SrCaTe4 (P4/nbm) was studied in r²SCAN+rVV10 shifted to the HSE06 gap, where its refractive index at long wavelengths equals 3.00, its electronic permittivity equals 9.03, its refractive index at 589 nm equals 3.96, its birefringence at long wavelengths equals 0.802, its birefringence at 589 nm equals 1.595 and its onset of direct absorption at 1 per μm equals 1.93 eV. ZrRh2Au (P4/mmm) was studied in r²SCAN, where its magnetisation equals 0.066 T and its spin polarisation at Fermi level equals -32 %.